## Mo2TeS3 [Cm], sheet, 1 layer
PBE+D3(BJ) results
cleavage energy E_cl: 0.57 J/m²

## 2H-vanadium(IV) telluride, isolated sheet, 4 monolayers
PET-OMat-S (machine-learned potential) results
remark: doubtful: it includes the strain energy of another functional's geometry
cleavage energy E_cl: -0.02 J/m²

## Bi2 Ge1 Se1 Te3 [R3m, rhombohedral], isolated sheet, 1 ML
vdW-DF-C09 results
cleavage energy E_cl: 0.49 J/m²

## Sb2Se2Te [R-3m], sheet, 3 layers
PBE+D3(BJ) results
cleavage energy E_cl: 0.43 J/m²

## Bi1 S3 Sb1 [Cm, monoclinic], isolated sheet, 3 monolayers
r²SCAN+rVV10 results
cleavage energy E_cl: 0.24 J/m²

## MnBi2Te4 [R-3m], sheet, 1 layer
PET-OMat-S+D3(BJ) (machine-learned potential) results
remark: not the ground state
cleavage energy E_cl: 0.41 J/m²

## WV2MoO10 [P-4], sheet, 2 layers
SevenNet-l3i5+D3(BJ) (machine-learned potential) results
cleavage energy E_cl: 0.77 J/m²

## tetradymite-type Sb2SeTe2 [R-3m, rhombohedral], isolated sheet, 1 ML
PET-MAD-S 1.6+D3(BJ) (machine-learned potential) results
cleavage energy E_cl: 0.35 J/m²